We ran PBE0 on SrHI₃O₉ [P2₁/c, #14] (on the r2SCAN structure) and found that its computed least direct gap is 5.32 eV.